Calculated properties

clean TiN(100) surface, reaction [C4H9S]* + RuCpEt(CO)2 → [C4H9S]Ru(C5H5)Et(CO)* + CO (RuCpEt(CO)2 = dicarbonyl(cyclopentadienyl)(ethyl)ruthenium) at a full inhibitor layer of butanethiol (bound by BuSH → C4H9S* + ½ H2; 5.6 per nm²), surface cell area 1.78 nm², p = 10 Pa; transition-state theory on optB88-vdW//r2SCAN+rVV10 (remark: not checked against measurements; from a constrained structure, not a true saddle; its electronic state is in doubt; the reference layer relaxed to a lower form; with estimated vibrations); Arrhenius activation energy referenced to the adsorbed state at 250 °C 5.36 eV; log10 k_fwd (k_fwd in s⁻¹, adsorbed reactant) at 250 °C -39.6
bare Ru(0001), reaction HfCp(NMe2)3 → C11H22HfN3* + H* (by C-H scission; HfCp(NMe2)3 = (cyclopentadienyl)tris(dimethylamido)hafnium) at a full inhibitor layer of butyl(dimethylamino)dimethylsilane (bound by SiMe2(nBu)(NMe2) → SiC8H20N* + ½ H2; 1.9 per nm²), less one molecule per cell,, 1.57 nm² cell, gas at 10 Pa; transition-state theory on optB88-vdW//r2SCAN+rVV10 (remark: not checked against measurements; an unconfirmed saddle; the inhibitors move aside, over an unknown barrier; with estimated vibrations); Arrhenius activation energy referenced to the adsorbed state at 250 °C 0.45 eV; log10 k_fwd (k_fwd in s⁻¹, adsorbed reactant) at 250 °C 8.8; log10 of the reverse rate constant in s⁻¹ at 250 °C 5.7; log10 of the reaction probability per surface collision at 250 °C 0.0
bare (111) face of copper, reaction Mo(PhEt)2 → C16H19Mo* + H* (by C-H scission; Mo(PhEt)2 = bis(ethylbenzene)molybdenum), surface cell area 1.48 nm², p = 10 Pa; transition-state theory on r2SCAN+rVV10 (remark: this method missed its lab check on sticking probabilities; crowded by its periodic images; the adsorbed molecule is an ion; the path was followed in a higher electronic state; the saddle may be that of another motion; with estimated vibrations); Arrhenius activation energy referenced to the adsorbed state at 250 °C 1.57 eV; log10 A (s⁻¹), reaction from the adsorbed state, 250 °C 13.2; log10 k_fwd (k_fwd in s⁻¹, adsorbed reactant) at 250 °C -1.9
a-HfO2 with a surface OH coverage of 6.7 per nm², reaction O-H* + HfCl4 → O-HfCl3* + HCl at a full inhibitor layer of methanethiol (bound by MeSH + OH* → CH3S* + H2O; 3.3 per nm²), surface cell area 1.19 nm², p = 10 Pa; transition-state theory on rev-vdW-DF2//r2SCAN+rVV10 (remark: not checked against measurements; one patch of a glass that a learned potential made; with estimated vibrations); Arrhenius activation energy referenced to the adsorbed state at 250 °C 0.55 eV; log10 k_fwd (k_fwd in s⁻¹, adsorbed reactant) at 250 °C 7.8; log10 of the reverse rate constant in s⁻¹ at 250 °C 6.7; Ea,des of the gaseous product at 250 °C (Arrhenius) 0.34 eV; log10(k_des/s⁻¹) of the gaseous product at 250 °C 10.9; log10 of the reaction probability per surface collision at 250 °C 0.0